Os₆AlSi (P4/mmm) / PBEsol / DOS within ~0.2 eV of E_F 1.446 states/eV per atom
GaAlPSb (P3m1) / r2SCAN / lowest zone-center optical phonon frequency (negative if imaginary) 71.90 cm^-1 / average lattice thermal conductivity at 300 K 32.36 W/m-K / lattice thermal conductivity perpendicular to the c axis at 300 K 36.72 W/m-K / lattice thermal conductivity parallel to c (300 K) 23.62 W/m-K / average κ_L at 300 K (isotopically pure) 33.12 W/m-K